Computed values

Ti–O bond cleavage in Ti(OH)3-OTi(OH)3 (a cluster model of TiO2) by OH⁻ in aqueous solution, hydrolysis reaction, 2 additional explicit waters, etchant concentration 1 mol/L by ωB97M-V/C-PCM//B3LYP-D4 (remark: this method missed its lab check; the metal has fewer neighbors than in many solids, so may react far more easily than its film; the metal may hold too few waters; ωB97M-V's barriers on metals are below measured ones; forms with a further bridge, which can be much lower, were left out) -> Gibbs energy barrier at 25 °C (largest rise from the reactants or any minimum reached first) 39.9 kJ/mol, log10 of the Eyring rate per bond in s⁻¹ (25 °C, 1 mol/L of etchant) 5.8